rev-vdW-DF2 gives CHCNH on Al/Cu-terminated η2-CuAl(001) (axis setting b < c < a) (remark: this method missed its lab check) a formation energy relative to CH₄(g), NH₃(g) and H₂(g) of 2.78 eV.
RPBE//rev-vdW-DF2 predicts that CH3O adsorbed on Ru(0001) precovered with 5.9 CO per nm² (1.02 nm² cell) (remark: the same calculation in rev-vdW-DF2 missed its lab check on clean surfaces) has a formation energy relative to CH₄(g), H₂O(g) and H₂(g) of 1.36 eV and an E_ads − E_ads(clean surface), positive if weaker of 0.18 eV.
rev-vdW-DF2 gives CH₃O adsorbed on the MeCp-precovered Ir(211) surface (1.6 MeCp/nm²) (1.82 nm² cell) (remark: this method missed its lab check on clean surfaces) a formation energy relative to CH₄(g), H₂O(g) and H₂(g) of 0.39 eV.
HSE06 hybrid DFT predicts that C interstitial defect in the vicinity of the nitrided SiO₂/4H-SiC{0001} polar-face interface (5.5 Å into the amorphous SiO2 from interface 1, the Si face, (0001), of 4H-SiC against nitrided SiO2, bonded to 1 O + 1 Si at charge +2, bonded to 1 O + 2 Si at charge -1, Fermi level at the VBM of 4H-SiC, against graphite) (remark: one site in one model; includes a wider rearrangement of the stack; the defect moves or rebonds away from this site; not checked against measurements) has a ΔE_f, charge state -1 of 7.15 eV.
RPBE//rev-vdW-DF2 predicts that CH₃CHC* on Rh(100) (remark: the same calculation in rev-vdW-DF2 missed its lab check) has a formation energy with CH₄(g) and H₂(g) as reference states of 2.90 eV.